Computed values

| formula | symmetry | case | functional | remark | result |
|---|---|---|---|---|---|
| Bi3SbSe6 | - | two-dimensional (2D) nanosheet | HSE06@PBE | - | calculated energy gap 1.23 eV |
| BiSb3Se5S | Pm | - | PBEsol0 | - | calculated energy gap 1.01 eV |
| AlSe | C2/m | sheet, 2 layers | optB88-vdW | - | E_vac − E_VBM 5.12 eV |
| gadolinium silver sulfide GdAgS2 | R3m | - | PBE | doubtful: the gap is so narrow that the bands may be inverted | electron effective mass 0.33 m₀ |